When Sc₃Rb₃Te₄Se₂ [C2/m, no. 12] is calculated with DFT-PBEsol, the v_L (polycrystal) is 3.611 km/s, the speed of sound (shear waves, polycrystal) is 2.082 km/s and the Θ_D (elastic) is 219.6 K. We ran DFT-PBEsol on Co₄LuYGe₄ [Cmmm, no. 65] and found that its v_L (polycrystal) is 5.340 km/s, its speed of sound (shear waves, polycrystal) is 2.978 km/s and its Θ_D (elastic) is 400.0 K. When Ag₄Si [Im3̄m, no. 229] is calculated with PET-MAD-S 1.6 (machine-learned potential), the v_L (polycrystal) is 3.969 km/s, the speed of sound (shear waves, polycrystal) is 2.137 km/s and the Θ_D (elastic) is 260.9 K. We ran PET-OMat-S (machine-learned potential) on PbCoFeTa [F4̄3m, no. 216] and found that its v_L (polycrystal) is 4.408 km/s, its speed of sound (shear waves, polycrystal) is 2.231 km/s and its Θ_D (elastic) is 299.9 K. When NbTa₂CN₂ [Cm, no. 8] is calculated with DFT-PBEsol, the v_L (polycrystal) is 7.009 km/s, the speed of sound (shear waves, polycrystal) is 4.121 km/s and the Θ_D (elastic) is 614.7 K. When PbIn₂I₅Cl [P1, no. 1] is calculated with DFT-PBEsol, the v_L (polycrystal) is 1.706 km/s, the speed of sound (shear waves, polycrystal) is 0.818 km/s and the Θ_D (elastic) is 80.92 K. We ran HISS on CdZnMg₂Se₄ [Cm, no. 8] and found that its v_L (polycrystal) is 4.343 km/s, its speed of sound (shear waves, polycrystal) is 2.157 km/s and its Θ_D (elastic) is 243.9 K. We ran DFT (r2SCAN) on PtIrTi₂Ge₂ [P4̄m2, no. 115] and found that its v_L (polycrystal) is 4.905 km/s, its speed of sound (shear waves, polycrystal) is 2.263 km/s and its Θ_D (elastic) is 292.5 K. Measurements on Rh (Fm-3m) find a longitudinal speed of sound of 6190 m/s, a transverse speed of sound of 3470 m/s and a Debye temperature of 500 K (calorimetric, low-temperature heat capacity). We ran PET-OMAD-S (machine-learned potential) on Rh [Fm-3m] and found that its v_L (polycrystal) is 6.355 km/s, its speed of sound (shear waves, polycrystal) is 3.745 km/s and its Θ_D (elastic) is 519.2 K. We ran PET-OMAD-S (machine-learned potential) on AlCsH₄ [F4̄3m, no. 216] and found that its v_L (polycrystal) is 2.525 km/s, its speed of sound (shear waves, polycrystal) is 1.461 km/s and its Θ_D (elastic) is 178.7 K. We ran PET-OMAD-S (machine-learned potential) on ZnRhTi₂ [Fm3̄m, no. 225] and found that its v_L (polycrystal) is 4.971 km/s, its speed of sound (shear waves, polycrystal) is 1.688 km/s and its Θ_D (elastic) is 232.8 K. When AuScBa₂O₆ [Fm3̄m, no. 225] is calculated with PET-MAD-S 1.6+D3(BJ) (machine-learned potential), the v_L (polycrystal) is 5.937 km/s, the speed of sound (shear waves, polycrystal) is 3.463 km/s and the Θ_D (elastic) is 477.9 K. We ran DFT-PBEsol on Al₄RhIr [C2/m, no. 12] and found that its v_L (polycrystal) is 6.383 km/s, its speed of sound (shear waves, polycrystal) is 3.694 km/s and its Θ_D (elastic) is 507.4 K. We ran DFT-PBEsol on Cr2SnGe3 [Amm2] (remark: doubtful: it relaxed to a cell whose proportions differ from the given one's by over 8%) and found that its v_L (polycrystal) is 5.697 km/s, its speed of sound (shear waves, polycrystal) is 3.392 km/s and its Θ_D (elastic) is 455.9 K. We ran hybrid DFT (HSE06) on Ga5AlAs4Sb2 [Pmm2] and found that its v_L (polycrystal) is 4.872 km/s, its speed of sound (shear waves, polycrystal) is 2.865 km/s and its Θ_D (elastic) is 324.0 K. When In₄IrPdLa₂ [Amm2, no. 38] is calculated with hybrid DFT (HSE06), the v_L (polycrystal) is 3.678 km/s, the speed of sound (shear waves, polycrystal) is 1.829 km/s and the Θ_D (elastic) is 213.3 K. We ran DFT (r2SCAN) on CdBe₃Te₄ [Cm, no. 8] and found that its v_L (polycrystal) is 4.170 km/s, its speed of sound (shear waves, polycrystal) is 2.346 km/s and its Θ_D (elastic) is 263.4 K. We ran DFT-PBEsol on Ta4Rh3Au [I4/mmm] and found that its v_L (polycrystal) is 4.828 km/s, its speed of sound (shear waves, polycrystal) is 2.426 km/s and its Θ_D (elastic) is 323.6 K. We ran DFT-PBEsol on Co₃Ta₈Si [P422, no. 89] and found that its v_L (polycrystal) is 4.923 km/s, its speed of sound (shear waves, polycrystal) is 2.521 km/s and its Θ_D (elastic) is 338.6 K. When LuNa₃O₃ [Pm3̄m, no. 221] is calculated with PET-OMAD-S (machine-learned potential), the v_L (polycrystal) is 5.879 km/s, the speed of sound (shear waves, polycrystal) is 3.632 km/s and the Θ_D (elastic) is 496.4 K. We ran DFT-PBEsol on CrPdFe3Ni [R3m] (remark: doubtful) and found that its v_L (polycrystal) is 5.740 km/s, its speed of sound (shear waves, polycrystal) is 3.287 km/s and its Θ_D (elastic) is 476.4 K. We ran DFT-PBEsol on Al₃CuY₂ [Cm, no. 8] and found that its v_L (polycrystal) is 5.847 km/s, its speed of sound (shear waves, polycrystal) is 3.449 km/s and its Θ_D (elastic) is 420.5 K. We ran SevenNet-0+D3(BJ) (machine-learned potential) on LaSeCl [F-43m] and found that its v_L (polycrystal) is 3.828 km/s, its speed of sound (shear waves, polycrystal) is 1.418 km/s and its Θ_D (elastic) is 158.6 K. When Mo₃TaTi₂ [Cmm2, no. 35] is calculated with DFT-PBEsol, the v_L (polycrystal) is 5.361 km/s, the speed of sound (shear waves, polycrystal) is 2.518 km/s and the Θ_D (elastic) is 335.9 K. When Ta2Nb2Mo3Pt [Pmmm] is calculated with DFT-PBEsol, the v_L (polycrystal) is 5.306 km/s, the speed of sound (shear waves, polycrystal) is 2.677 km/s and the Θ_D (elastic) is 352.3 K. We ran DFT-PBEsol on Mg₃GeC₂N₆ [C2/m, no. 12] (remark: doubtful: it relaxed to a cell whose proportions differ from the given one's by over 8%) and found that its v_L (polycrystal) is 6.121 km/s, its speed of sound (shear waves, polycrystal) is 2.784 km/s and its Θ_D (elastic) is 411.9 K. We ran DFT-PBEsol on Al₃Fe₂Mn [Cmmm, no. 65] and found that its v_L (polycrystal) is 6.694 km/s, its speed of sound (shear waves, polycrystal) is 3.727 km/s and its Θ_D (elastic) is 533.9 K. We ran PET-MAD-S 1.6 (machine-learned potential) on Al₅P₂Sb₂As [P1, no. 1] and found that its v_L (polycrystal) is 5.665 km/s, its speed of sound (shear waves, polycrystal) is 3.245 km/s and its Θ_D (elastic) is 370.7 K. When Ti2TaNbGe4As4 [I4mm] is calculated with DFT-PBEsol, the v_L (polycrystal) is 5.674 km/s, the speed of sound (shear waves, polycrystal) is 3.332 km/s and the Θ_D (elastic) is 432.9 K. We ran DFT-PBEsol on GaAg₂SrGe [Imm2, no. 44] and found that its v_L (polycrystal) is 3.748 km/s, its speed of sound (shear waves, polycrystal) is 1.831 km/s and its Θ_D (elastic) is 221.4 K. When ZnInZr₆ [Pm3̄, no. 200] is calculated with SevenNet-l3i5 (machine-learned potential), the v_L (polycrystal) is 4.054 km/s, the speed of sound (shear waves, polycrystal) is 1.857 km/s and the Θ_D (elastic) is 222.8 K. When Ga₂La₂Te₃Se [Pm, no. 6] is calculated with DFT-PBEsol, the v_L (polycrystal) is 3.979 km/s, the speed of sound (shear waves, polycrystal) is 2.335 km/s and the Θ_D (elastic) is 256.9 K.